## Sc2IrCu (space group Immm)
DFT-HSE06 results
DOS within ~0.4 eV of E_F: 0.468 states/eV per atom